DFT results

| Formula | Space group | Case | Method | Result |
|---|---|---|---|---|
| Lu2Ba2O5 | P4/mmm | - | DFT-PBEsol | lowest optical phonon at the zone centre (negative if imaginary) -34.19 cm⁻¹; mean electronic relative permittivity 4.445; long-wavelength refractive index (mean over directions) 2.108; birefringence (extraordinary less ordinary index) 0.033 |
| Zn3CuIr2 | Cmmm | fixed Ir2AuZn3 cell | DFT (r2SCAN) | lowest optical phonon at the zone centre (negative if imaginary) 46.50 cm⁻¹ |
| TaLuS4 | C2/c | - | hybrid DFT (HSE06) | lowest optical phonon at the zone centre (negative if imaginary) 69.63 cm⁻¹ |
| ordered In0.6Ga0.2Al0.2As | R3m | - | DFT-PBEsol | lowest optical phonon at the zone centre (negative if imaginary) 33.07 cm⁻¹; mean lattice thermal conductivity at 300 K 13.26 W/(m K); lattice thermal conductivity across the c axis at 300 K 15.16 W/(m K); mean lattice thermal conductivity at 300 K with a single isotope of each element 13.30 W/(m K) |